Computed values

At the r²SCAN's bands fitted to HSE06's (with spin-orbit coupling) level, Cu2CdSiSe3S [Cm, #8] shows a band gap of the bands used, in HSE06 with spin-orbit coupling of 1.64 eV.
According to r²SCAN's bands fitted to HSE06's (with spin-orbit coupling), inverse spinel Zn2SnO4 [Imma, #74] has a band gap of the bands used, in HSE06 with spin-orbit coupling of 2.85 eV.